Computed values

Q: What does r²SCAN give for La$_4$Al$_3$I$_6$ (No. 162)?
A: The calculated electronic band gap is 0.0 eV.